Simulation summary

BaTeO4 (No. 88) was studied in DFT (r2SCAN), where its occupation n_5p per Ba atom equals 5.9, its occupied Ba 5p band centre relative to the VBM equals -9.45 eV, its occupation n_5s per Te atom equals 0.6, its occupied Te 5s band centre relative to the VBM equals -7.63 eV, its occupation n_5p per Te atom equals 1.4 and its occupied Te 5p band centre relative to the VBM equals -3.73 eV.
Within DFT (r2SCAN), LaYBiO2 (lanthanum yttrium bismuth oxide) (No. 107) is found to have a real permittivity ε′ at 633 nm of 1.9 and an ε2 at 633 nm of 0.53.
Within DFT (r2SCAN), Y5Rh2Te (yttrium rhodium telluride) (No. 140) is found to have a D(EF) of 0.90 per eV per atom.
FePtGaO6 (iron platinum gallium oxide) (No. 163) was studied in hybrid DFT (HSE06), where its calculated minimum vertical gap between the valence and conduction bands equals 0.61 eV.
Within r2SCAN+rVV10, AlBi2S4I (No. 12) is found to have an electron band mass of 0.45 m_e.
CaNbF6 (calcium niobium fluoride) (No. 2) was studied in DFT (r2SCAN), where its electric field gradient Vzz at Ca equals 0.198 ×10²¹ V/m², its asymmetry parameter of the electric field gradient at Ca equals 0.04, its absolute value of eQV_zz/h at the calcium nucleus equals 0.195 MHz, its max. NQR freq. (Ca) equals 0.042 MHz, its electric field gradient Vzz at Nb equals -13.7 ×10²¹ V/m² and its asymmetry parameter of the electric field gradient at Nb equals 0.02.
Sc6AlSb2 (scandium aluminum antimonide) (No. 189) was studied in DFT (r2SCAN), where its mean atomic volume equals 23 Å3/atom.
Ca4RuGa intermetallic (No. 15) was studied in DFT (r2SCAN), where its mean atomic volume equals 27 Å3/atom.
TiCsSeS2 (No. 2) was studied in r2SCAN+rVV10, where its average Bader volume of Cs equals 38.6 Å³, its average Bader volume of Ti equals 9.7 Å³, its average Bader volume of Se equals 33.6 Å³ and its average Bader volume of S equals 33.1 Å³.
TlNiRu2O8 (C2/m) was studied in r2SCAN+U, where its density of states at the Fermi level with spin-orbit coupling equals 0.29 per eV per atom.
Within DFT (r2SCAN), MgCu5Ga7 intermetallic (No. 44) is found to have a Cu 3d PDOS at EF (states/eV/Cu atom) of 0.088, a Ga 4s PDOS at EF (states/eV/Ga atom) of 0.089 and a Ga 4p PDOS at EF (states/eV/Ga atom) of 0.25.
SrPdAl3 intermetallic (No. 62) was studied in DFT (r2SCAN), where its E_form equals -0.5 eV/atom.
Within DFT (r2SCAN), Nb4MoSi3 (niobium molybdenum silicide) (No. 140) is found to have a K0 of 214 GPa.
Ba3LaNb2O9 (barium lanthanum niobium oxide) (No. 164) was studied in DFT (r2SCAN), where its magnetic moment per atom equals 0.0 μ_B/atom.
NbZn3Ga3 intermetallic (No. 166) was studied in DFT (r2SCAN), where its ρ × λ (worst axis) equals 20.2 ×10⁻¹⁶ Ω m².
Within hybrid DFT (HSE06), Y4IrSe3 (yttrium iridium selenide) (No. 65) is found to have a calculated band gap of 0.0 eV.